hexagonal V₃N in P-6m2 | DFT (PBEsol) | calculated bandgap 0.00 eV; vs experimental value: V3N (phase not stated): band gap = 0 eV (metallic, no gap)